First-principles data

crystal; symmetry; system; theory; remark; result
low-temperature monoclinic BaBiO3; P21/c; -; r2SCAN+U; -; formation energy -2.08 eV/atom
Ag2F2SSeSr2; Pmma; -; r2SCAN+rVV10; -; calculated band gap 1.63 eV
CsS2Sc4Se4; P2/m; -; r2SCAN; -; "surface energy of the lowest termination of the easiest face 0.19 J/m²; work function of the lowest termination of the easiest face 0.96 eV"
2H-BaMnO3; P63/mmc; -; HSE06; -; calculated least direct gap 3.94 eV
FeGdSc30Se32Te16; Pmm2; -; r2SCAN+rVV10; -; "shear modulus 31 GPa; Young's modulus 77 GPa"
AsLiO6Te; R3; -; r2SCAN; -; formation energy -1.27 eV/atom
KPt8Si8 (potassium platinum silicide); P422; -; r2SCAN; -; calculated band gap 0.00 eV
La2Pt2O7; Fd-3m; (211) surface; PBEsol; -; surface energy 1.41 J/m2
Cs2NdCl5 (cesium neodymium chloride); Pnma; (201) face; r2SCAN+rVV10; -; surface energy 0.21 J/m2
B8FNSc6; P3m1; -; r2SCAN; -; bulk modulus 173 GPa
NaLiSn2N2; Pmc21; -; r2SCAN+rVV10; -; bulk modulus 57 GPa
B8HfNb2Sn2Ti2; P-6m2; -; r2SCAN; -; formation energy -0.79 eV/atom
AgIn26As26I; R3m; -; PBEsol; -; "density 5.59 g/cm³; energy above competing phases 22 meV/atom; states at Fermi level 0.01 per eV per atom"
Cs2BaAu4; Immm; -; r2SCAN; -; net magnetic moment 0.00 μB/atom
NaLi3MoO5; P-1; -; r2SCAN+U; -; bulk modulus 58 GPa
Mo3In; Pm-3n; (210) surface; r2SCAN; -; surface energy 2.47 J/m2
PbLa2ZrO7; Imma; neutral O vacancy, O-rich; r2SCAN; -; formation energy 2.55 eV
B2Bi2CuO7; P-421m; -; HSE06+D3; the magnetic order is undecided; "largest atomic moment 0.76 μB; magnetisation 0.09 T; lead of parallel spins over the best other order -1 meV per magnetic atom"
Ra2GeO4; Pnma; -; r2SCAN; -; formation energy -2.62 eV/atom
intermetallic Mn2Ni3Ga; P63/mmc; -; r2SCAN; -; "shear modulus 74 GPa; Young's modulus 191 GPa"
GdHg10LiS8Se4; P1; -; r2SCAN+rVV10; -; volume 26.5 Å³/atom
Ga3MnNb11O36W; P1; -; r2SCAN; -; formation energy -2.63 eV/atom
Ba13Au14As14 (barium gold arsenide); P-3; (01-11) face; r2SCAN; -; surface energy 0.60 J/m2
KSr7Ir4Ta4O24; R3; -; r2SCAN; -; formation energy -2.61 eV/atom